Calculated properties

dielectric-dependent range-separated hybrid r2SCAN gives Ta on W's site in free-standing monolayer WSe2 (2H) under 2% biaxial compression (remark: depends on the cell's size; such values missed their lab check) a (0/1−) thermodynamic transition level above the valence band edge of 0.83 eV, a (0/1−) thermodynamic transition level below the conduction band edge of 1.84 eV and an ε(0/-1) vs. vacuum of -4.87 eV.